Computed values

crystal  space group  theory  mean hole mass [mₑ]  experiment
anorpiment (arsenious sulfide)  P1̄  r2SCAN+rVV10, without spin-orbit coupling, averaged at 300 K, over all directions  1.31  -
SnO(SeO₄)  C2/c  r2SCAN+rVV10, averaged at 300 K  5.21  -
ordered AlGe₀.₇₅Si₀.₂₅SbO₆  Cmm2  r2SCAN+rVV10, averaged at 300 K  2.08  -
TlHo₃(AsO₄)₄  Pmmn  r2SCAN+rVV10, averaged at 300 K  3.43  -
SrCrF₄  I4/mcm  r2SCAN+rVV10, without spin-orbit coupling, averaged at 300 K, over all directions  22.60  -
carborundum (SiC)  Aem2  r2SCAN, averaged at 300 K, over all directions  0.92  SiC (4H, P63mc): hole mass 1 m_e (density-of-states)
scandium orthotantalate (ScTaO₄)  P2₁/c  r2SCAN+rVV10, averaged at 300 K  2.29  -
Cu₃Ga₄Al₇O₁₈  C2/m  r2SCAN, averaged at 300 K, over all directions  3.50  -
indium orthoarsenate (InAsO₄)  C2/m  r2SCAN+rVV10, averaged at 300 K  4.15  -
CsRbAgNbS₄  C2/c  r2SCAN+rVV10, without spin-orbit coupling, averaged at 300 K, over all directions  2.04  -
wurtzite MgS  P63mc  r2SCAN, averaged at 300 K, over all directions  1.30  -
rock-salt CaO  Fm-3m  r2SCAN+rVV10, without spin-orbit coupling, averaged at 300 K, over all directions  1.39  -